Simulation summary

At the PBE+U level, monoclinic Sr2Ca2Mn2O7 in P21/c, monoclinic shows a formation energy of -2.78 eV per atom.
According to EAM (force field), FeNi7 in Fm-3m has a volume of 11.0 Å³ per atom.
According to LDA, rhombohedral ReSTe in R3m, rhombohedral (pressurized to 6 GPa) has a density of states within about 0.2 eV of the Fermi level of 0.661 states/eV per atom and a mean Fermi velocity of 3.724 10⁵ m/s.
At the GGA-PBE level, L10 NiFe in P4/mmm, tetragonal (uniaxial strain ε = +1% along [100]) shows a lattice constant c of 3.558 Å, a density of 8.369 g/cm³, a mean distance to the nearest neighbour of 2.515 Å, a shortest distance from Ni to its first shell of neighbours of 2.515 Å, a longest distance from Ni to its first shell of neighbours of 2.540 Å and a mean transverse strain of -0.241 %. Experiment gives unstrained NiFe (tetrataenite, P4/mmm) a = 2.533, c = 3.582 Å (X-ray diffraction) and a density of 8.275 g/cm³ (calculated from cell).